DFT results

[r2SCAN+rVV10] Ir2Sb4Sr3 (C2/m, #12): ωp = 2.44 eV, rms Fermi velocity ⟨v_F²⟩^(1/2) = 4.03 ×10⁵ m/s, interconnect figure of merit ρλ = 35.7 ×10⁻¹⁶ Ω m², ωp,min = 1.20 eV, largest principal plasma frequency = 3.22 eV, ρλ product along the best axis = 20.5 ×10⁻¹⁶ Ω m²
[r2SCAN+rVV10] PrSe6Sm2Tl3 (C2/m, #12): electron effective mass along a = 0.50 m_e, electron effective mass along [010] = 0.52 m_e, effective mass of electrons along the ab-plane normal = 4.8 m_e